{"compound": "tetragonal Ag2CdGeS4", "space_group": "#121", "system": "-1% uniaxial strain parallel to [100]", "method": "hybrid DFT (HSE06)", "lowest zone-centre optic mode frequency (negative when imaginary) [cm-1]": 41.39}